First-principles data

orthorhombic Sc3BO6 [Cmc2_1] by r2SCAN+rVV10 => atomic volume 10.0 Å³ per atom
rhombohedral Ti5Zn2N3 [R-3m] by r²SCAN => lowest principal resistivity ρ_min at 300 K (phonon scattering only) 40.09 μΩ·cm
Mo2SBr2 [Cmcm] by strained cells' levels (r2SCAN, without spin-orbit coupling) => deformation potential constant E_1 for electrons 0.7 eV
triclinic CuAg2PO4 [P1] by HSE06 => E_f -1.19 eV/atom
tetragonal Ga2MgGeN4 [I-42m] by r²SCAN => phonon thermal conductivity κ_ph in the direction where it is highest, from the Boltzmann equation with r2SCAN at 300 K 89.60 W/(m·K)
tetragonal ordered In0.5Ga0.5N [I-42d] by Boltzmann equation in r2SCAN => r2SCAN BTE coherent share of κ_lat at 300 K 0.47 %, max-to-min anisotropy ratio of the phonon thermal conductivity at 300 K from r²SCAN BTE calculations 1.06, κ_lat along the lowest-conductivity axis (T = 300 K, BTE, r²SCAN) 60.64 W/(m·K), mean fractional phonon linewidth at T = 300 K from r²SCAN Boltzmann transport calculations 0.26 %, r2SCAN BTE lattice thermal conductivity at 300 K, averaged over x, y and z 63.01 W/(m·K)
triclinic KSb2Se4 [P-1] by strained cells' levels (r2SCAN, without spin-orbit coupling) => deformation potential E_def of the valence band 1.4 eV
trigonal Cd2Rb2Si2O7 [P-31m] by a photodiode's simulation (drift-diffusion, with HSE06's gap and AMSET on r2SCAN's bands) => photodiode 3 dB bandwidth 4.04 GHz, product of 3 dB bandwidth and QE 4.04 GHz, saturation current density J_sat 270.9 A/cm², QE at 193 nm 100 %